DFT results

We ran r2SCAN+rVV10 on CrTi3Se6S2 in C2/m (orbitals: Cr S Se Ti) and found that its Cr-s character of the states at the Fermi energy in an isolated layer is 0.00 %, its Cr d contribution to the monolayer DOS at the Fermi level is 14 %, its S-s character of the states at the Fermi energy in an isolated layer is 0.00 %, its relative S p orbital weight at the Fermi energy of a free-standing single layer is 13 %, its Se-s character of the states at the Fermi energy in an isolated layer is 1 % and its relative Se p orbital weight at the Fermi energy of a free-standing single layer is 50 %.